Calculated properties

formula; case; theory; remark; Bader charge of the reacting Co atom at the transition state [e]; Bader charge of the reacting C atom at the transition state [e]
Co(0001) (clean surface); "reaction Ru(tmm)(CO)3 → C7H5O3Ru* + H* (by C-H scission; Ru(tmm)(CO)3 = tricarbonyl(trimethylenemethane)ruthenium) at a full inhibitor layer of trimethoxy(propyl)silane (bound by Si(nPr)(OMe)3 → SiC6H15O3* + ½ H2; 1.4 per nm²), less one molecule per cell,, in-plane cell area 1.47 nm²"; r2SCAN+rVV10; other bonds change too; 0.06; -0.41